Compound, Space group, Case, Method, Result
ullmannite (nickel antimonide sulfide), -, "(001) surface, 8.8 Å thick layer", r2SCAN, average DOS within approximately ±0.2 eV of the Fermi level 0.448 states/eV per atom
W6C5, "C2/m, monoclinic", "(110) surface, 8.7 Å thick layer", PBEsol, average DOS within approximately ±0.2 eV of the Fermi level 0.375 states/eV per atom
rutile VO2, P42/mnm, "(001) surface, 6.8 Å film", PBEsol, average DOS within approximately ±0.2 eV of the Fermi level 0.627 states/eV per atom
Fe3Co2, -, "(0001) slab, parent-cubic {111} orientation, thickness of about 8 Å, with replacement of the outermost cobalt by manganese", PBE, average DOS within approximately ±0.2 eV of the Fermi level 1.104 states/eV per atom; spin polarisation near the Fermi level -58.82 %; maximum local spin moment 3.749 Bohr magnetons
RuNiAl2, P4/mmm, -, PBE, average DOS within approximately ±0.2 eV of the Fermi level 0.345 states/eV per atom; avg. Fermi velocity v_F 5.336 10⁵ m/s
PdZn, "R-3m, rhombohedral", "(11-20) surface, 8.5 Å thick layer", PBEsol, average DOS within approximately ±0.2 eV of the Fermi level 0.354 states/eV per atom
MnOF, "Pnma, orthorhombic", "nanosheet, 2-layer slab", LDA, average DOS within approximately ±0.2 eV of the Fermi level 0.250 states/eV per atom; spin polarisation near the Fermi level 100 %; maximum local spin moment 3.951 Bohr magnetons
δ1-molybdenum mononitride, -, "(11-20) surface, 7.2 Å thick layer", PBEsol, average DOS within approximately ±0.2 eV of the Fermi level 0.674 states/eV per atom
CaPd2As2, "I4/mmm, tetragonal", "(100) surface, 8.6 Å thick layer", PBEsol, average DOS within approximately ±0.2 eV of the Fermi level 0.376 states/eV per atom
Ni2GeSi, "Pmc2_1, orthorhombic", "(010) surface, 5.6 Å thick layer", PBEsol, average DOS within approximately ±0.2 eV of the Fermi level 0.647 states/eV per atom
TaNbC, P3m1, "(11-20) surface, 6.2 Å film", PBEsol, average DOS within approximately ±0.2 eV of the Fermi level 0.936 states/eV per atom
TaW2Si6, "Fmmm, orthorhombic", "(001) surface, 20.7 Å thick layer", optB86b-vdW, average DOS within approximately ±0.2 eV of the Fermi level 0.386 states/eV per atom
Ta2GeTe, "Imm2, orthorhombic", -, PBEsol, average DOS within approximately ±0.2 eV of the Fermi level 0.246 states/eV per atom; avg. Fermi velocity v_F 3.739 10⁵ m/s
beta-tin-type indium(III) antimonide, "I-4m2, tetragonal", "(100) surface, 11.6 Å thick layer", PBEsol, average DOS within approximately ±0.2 eV of the Fermi level 0.489 states/eV per atom
B20 NiSi, P213, "(001) surface, 6.8 Å film", PBE, average DOS within approximately ±0.2 eV of the Fermi level 0.387 states/eV per atom
W2Mo3, "C2/m, monoclinic", "(100) surface, 12.8 Å thick layer", PBEsol, average DOS within approximately ±0.2 eV of the Fermi level 0.740 states/eV per atom